First-principles data

Compound	Space group	System	Theory	Remark	Result
amorphous InGaZnO4 surface with 6.9 OH groups per nm²	-	band of the W-F stretch of F bonded to W (the higher in wavenumber of 2 such; one mode per cell) at the reacting site after the step O-H* + O-WF5* → (O)2WF4* + HF (earlier: WF6 binds at O-H and loses F as HF), cell area 1.2 nm²	r2SCAN+rVV10	not checked against measurements; one small patch, and a learned potential made the glass; the product may have lower forms	infrared intensity (per cell, field normal to the surface) 120 km/mol
CH3 adsorbed on a Ru(10-15) slab already carrying 2.4 Me-amd per nm²	-	1.69 nm² cell, Me-amd: N,N'-dimethylacetamidinate	rev-vdW-DF2	this method missed its lab check on clean surfaces	adsorption energy (negative if bound) -2.08 eV
the gas-phase protolysis TiF4 + CH3C(O)OH → Ti(CH3C(O)O)F3 + HF	-	-	ωB97M-V//ωB97X-D3(BJ)	-	Eckart tunneling factor at the highest transition state (100 °C) 1; Eckart tunneling factor at the highest transition state (200 °C) 1; Eckart tunneling factor at the highest transition state (300 °C) 1; Eckart tunneling factor at the highest transition state (400 °C) 1
gas-phase reaction SiCl(CH3)3 + HI → SiClI(CH3)2 + CH4	-	-	ωB97M-V//ωB97X-D3(BJ)	-	Eckart tunneling factor at the highest transition state (100 °C) 1; Eckart tunneling factor at the highest transition state (200 °C) 1; Eckart tunneling factor at the highest transition state (300 °C) 1; Eckart tunneling factor at the highest transition state (400 °C) 1
rutile stannic oxide	P42/mnm	Pt dopant on a Sn site (Pt_Sn), most favourable atomic arrangement for each defect charge	hybrid DFT (HSE06)	the supercell may bias an open shell's anisotropy; not checked against measurements	transition level above the valence band top at a hydrostatic volume change of -1.5% (+1/0) 0.835 eV; transition level above the valence band top at a hydrostatic volume change of +1.5% (+1/0) 0.799 eV; transition level above the valence band top at -2% biaxial strain in the (001) plane (+1/0) 0.904 eV; transition level above the valence band top at +2% biaxial strain in the (001) plane (+1/0) 0.760 eV; transition level above the valence band top at -1% strain under uniaxial stress along [100] (+1/0) 0.826 eV; transition level above the valence band top at +1% strain under uniaxial stress along [100] (+1/0) 0.811 eV
corundum (aluminium oxide)	-	defect pair of a Ga dopant on an Al site and a Zr dopant on an Al site (Ga_Al–Zr_Al), charge +1, atom: Zr with 6 O at 1.99 to 2.14 Å, part of the defect	DFT (r2SCAN)	-	Bader charge of Zr (ground state) 2.65 e
β-Si3N4(0001), surface coverage 6.0 NH2 nm⁻² and 6.0 NH nm⁻²	-	reaction N-SiH2(NEt2)* + NH2 → N-SiH2(NH2)* + NEt2 (ligand's substitution by a radical; following N-H* + SiH2(NEt2)2 → N-SiH2(NEt2)* + HNEt2; the grafted Si is bonded to one NH of the surface), 1.50 nm² surface cell	HSE06-D3(BJ)//r2SCAN+rVV10 with a ωB97M-V cluster correction	not checked against measurements; the surface has already gained unpaired spins	adsorption energy before reaction (negative if bound) -0.29 eV
Pt(CH3)2(cod)(g) + SiH(CH3)3(g) → PtH(CH3)(cod)(g) + Si(CH3)4(g)	-	cod: 1,5-cyclooctadiene	ωB97M-V//ωB97X-D3(BJ)	not checked against measurements; part of the path wasn't followed, so the barrier may be higher	transition-state enthalpy at 298 K (relative to the separated reactants, singlet path, step 2 of 2) 74.1 kJ/mol
amorphous In-Ga mixed oxide with a molar In-to-Ga ratio of 2:1	-	In atom (neighbours O at 2.06, 2.08, 2.10, 2.18 and 2.18 Å; nearest metal Ga at 3.01 Å; 3.03 Å from the defect) at interstitial H (charge +1; as a hydroxyl; nearest metals In at 2.5 Å, In at 2.6 Å, In at 2.8 Å, Ga at 2.9 Å and In at 3.0 Å)	HSE06 ΔSCF on r2SCAN geometries	not checked against measurements; a learned potential made the glass; includes a lasting rearrangement of the glass; without the cell's charged background, about 0.2 eV higher per unit of positive charge	core-level In 3d binding-energy shift (relative to its element's mean in the defect-free film) -0.26 eV
an interstitial O2 molecule in amorphous Ga-Zn oxide (Ga:Zn = 1:5)	-	mean over sites beside voids	HSE06 (relaxed in HSE06)	a learned potential made the glass; not checked against measurements; it may sooner change its charge at most sites; a lower hop is often missed; one hop doesn't show how mobile it is	lowest single-hop barrier (charge 0, O2 moves to another place) 1.71 eV
cubic Y2O3	Ia-3	N migration by the vacancy mechanism, path: the lowest for long-range travel, on O's site, paired with a vacancy of O, charge -1	hybrid DFT (HSE06)	a rival form or path lies close; not checked against measurements	lowest principal value of the saddle's elastic dipole less the ground state's orientation average (positive if it expands the crystal) -2.6 eV; middle principal value of the saddle's elastic dipole less the ground state's orientation average (positive if it expands the crystal) 1.8 eV; highest principal value of the saddle's elastic dipole less the ground state's orientation average (positive if it expands the crystal) 5.5 eV
low-cristobalite SiO2(101) (single-silanol coverage: 4.9 nm⁻²)	-	band of the Si-O stretch of OH bonded to Si and Zr (one mode per cell) at the reacting site after the step Zr-O-H* + Hf(NMe2)4 → Zr-O-Hf(NMe2)3* + HNMe2 (earlier: ZrCl4 binds at O-H and loses Cl as HCl, then H2O replaces the grafted group's Cl with OH, releasing HCl (three times)), cell area 1.6 nm²	r2SCAN+rVV10	such values missed their lab check in r2SCAN+rVV10; the product may have lower forms	harmonic wavenumber 864 cm-1; harmonic wavenumber with D in place of H 870 cm-1
N-doped amorphous Ga-Zn-O (one N_O, Ga:Zn = 5:1)	-	-	hybrid DFT (HSE06)	a learned potential made the glass; not checked against measurements, and a related check on crystals missed	standard deviation over sites of the transition level (+1/-1) 0.28 eV; standard deviation over sites of the transition level above valence band (+1/-1) 0.29 eV
diamond (carbon)	-	Ga substitutional (Ga_C), charge 0, spin 1/2, about C3v symmetry, nucleus: Ga with 4 C at 1.78 to 1.86 Å, part of the defect, 1.86 Å from the atom with the most spin	r2SCAN on HSE06 geometries	the isotropic part lacks core polarization; in a test radical the isotropic part was over 25% off the all-electron value	isotropic ⁶⁹Ga hyperfine coupling a -109 MHz; axial ⁶⁹Ga hyperfine coupling b (A∥ = a + 2b) 63.9 MHz
wurtzite AlN	P63mc	Os on Al's site, charge -2, spin 3/2, about C3v symmetry, nucleus: Al with 4 N at 1.83 to 1.91 Å, 3.36 Å from the atom with the most spin, mean of 3 alike	hybrid DFT (HSE06)	the isotropic part lacks core polarization	isotropic ²⁷Al hyperfine coupling a 5.15 MHz; axial ²⁷Al hyperfine coupling b (A∥ = a + 2b) 0.47 MHz
monoclinic (P21/c) Hf0.75Zr0.25O2 with Sc on 12.5% of the cation sites and compensating vacancies on 3.12% of the O sites	-	stress-free, one quasi-random Hf21Zr7Sc4O62 cell	HSE06 on r2SCAN+rVV10 geometries	not checked against measurements	calculated band gap (counting any defect levels) 5.11 eV